Simulation summary

formula & symmetry & system & theory & remark & isotropic ¹¹⁹Sn hyperfine coupling constant A$_{iso}$ [MHz] & anisotropic part (A∥ − a)/2 of the ¹¹⁹Sn hyperfine interaction [MHz] \\
\hline
rutile SnO2 & P42/mnm & Zn on Sn's site next to interstitial H, charge 0, spin 1/2, about C1 symmetry, nucleus: Sn with 6 O at 2.05 to 2.08 Å, 4.8 Å from the atom with the most spin & r²SCAN on HSE06 geometries & the isotropic part lacks core polarization & 22.9 & -0.74 \\